Ga2BAlN3Sb [Pm] was studied in DFT (r2SCAN), where its formation energy from the elements equals -0.36 eV atom⁻¹.
the Sr-La-Ni compound Sr2LaNi [P4mm] was studied in vdW-DF-cx, where its formation energy from the elements equals 0.02 eV atom⁻¹.
Within DFT (PBEsol), the Ti-Pt-Au compound Ti3Pt2Au [P4/mmm] is found to have a formation energy from the elements of -0.69 eV atom⁻¹.
Within PET-OMat-S (machine-learned potential), Zr4InSiN2 [P-6m2] is found to have a formation energy from the elements of -1.15 eV atom⁻¹.
ilmenite-type manganese metagermanate [R-3] was studied in hybrid DFT (HSE06), where its formation energy from the elements equals -1.84 eV atom⁻¹.
Within PET-OMat-S (machine-learned potential), ordered Lu2In0.5Ga0.5N3 [P2/m] is found to have a formation energy from the elements of -1.23 eV atom⁻¹.
Within DFT (r2SCAN), Hg6SSe2Te3 [P3m1] is found to have a formation energy from the elements of -0.19 eV atom⁻¹.
NaAsS2 [R-3m] was studied in PET-OMat-S (machine-learned potential), where its formation energy from the elements equals -0.53 eV atom⁻¹.
Within hybrid DFT (HSE06), MgCrO2 [P4/mmm] (remark: not the ground state; doubtful: it relaxed to a cell whose proportions differ from the given one's by over 8%) is found to have a formation energy from the elements of -2.19 eV atom⁻¹.
the Sc-Cd-Ga compound ScCdGa [P-6m2] was studied in hybrid DFT (HSE06), where its formation energy from the elements equals -0.42 eV atom⁻¹.
Within optB88-vdW, SnGeSi4 [P3m1] (remark: doubtful: it includes the strain energy of another functional's geometry) is found to have a formation energy from the elements of 0.12 eV atom⁻¹.
Within AM05, the Ni-Ga-Al compound NiGa2Al6 [P-62m] is found to have a formation energy from the elements of -0.18 eV atom⁻¹.
InTlAl3Sb5 (indium thallium aluminum antimonide) [Imm2] was studied in DFT (PBEsol), where its formation energy from the elements equals -0.04 eV atom⁻¹.
Within optB88-vdW, BaPdGeSi2 [I4mm] is found to have a formation energy from the elements of -0.44 eV atom⁻¹.
Within DFT (LDA), CrAg3Te4 (chromium silver telluride) [P-43m] is found to have a formation energy from the elements of 0.09 eV atom⁻¹.
Within PET-MAD-S 1.6 (machine-learned potential), ordered Mg0.5Hg0.5S [I-42d] is found to have a formation energy from the elements of -0.94 eV atom⁻¹.
Within hybrid DFT (HSE06), GaAl2In2BAs6 [Cm] is found to have a formation energy from the elements of -0.29 eV atom⁻¹.
Hf4ZnC2P [P-6m2] was studied in MACE-MPA-0 (machine-learned potential), where its formation energy from the elements equals -0.88 eV atom⁻¹.
Within r2SCAN+D4, Zn2Ga2O5 (zinc gallium oxide) [R3m] is found to have a formation energy from the elements of -1.88 eV atom⁻¹.
Ca2Fe2Ge2C [C2/m] was studied in DFT (PBEsol), where its formation energy from the elements equals -0.44 eV atom⁻¹.
Within DFT (r2SCAN), ordered CuScS0.5Te1.5 [C2] is found to have a formation energy from the elements of -0.99 eV atom⁻¹.
ordered Ta0.5Nb0.5Pt [C2/m] was studied in PET-OMAD-S (machine-learned potential), where its formation energy from the elements equals -0.66 eV atom⁻¹.
Within SevenNet-l3i5 (machine-learned potential), Ti2NbSi2 (titanium niobium silicide) [P4/mbm] is found to have a formation energy from the elements of -0.75 eV atom⁻¹.
Within DFT (r2SCAN), Ga3P2As [Pmn21] is found to have a formation energy from the elements of -0.50 eV atom⁻¹.
SnHfSiGeO7 [P1] was studied in MACE-MPA-0 (machine-learned potential), where its formation energy from the elements equals -2.55 eV atom⁻¹.
MoSiB4 [Immm] was studied in BEEF-vdW, where its formation energy from the elements equals 0.09 eV atom⁻¹.
Within DFT (LDA), ZrIrRhNi [Pmmm] is found to have a formation energy from the elements of -0.64 eV atom⁻¹.
Within hybrid DFT (HSE06), the Ti-Hf-Bi compound Ti2HfBi [P4/mmm] is found to have a formation energy from the elements of -0.13 eV atom⁻¹.
Cu2AlInSeSTe2 [P1] was studied in r2SCAN+D4 (remark: doubtful: it includes the strain energy of another functional's geometry), where its formation energy from the elements equals -0.52 eV atom⁻¹.
Au3AgBi2 [I4/mmm] was studied in SevenNet-0 (machine-learned potential), where its formation energy from the elements equals 0.08 eV atom⁻¹.
Within hybrid DFT (HSE06), ordered Zr0.5Ti2.5Sn [I4/mmm] is found to have a formation energy from the elements of -0.27 eV atom⁻¹.
Within DFT (r2SCAN), Cs2PbCl2Br2 [I4/mmm] is found to have a formation energy from the elements of -1.85 eV atom⁻¹.